We ran HSE06 on intermetallic Ti2RuAl in Immm and found that its calculated band gap is 0.00 eV.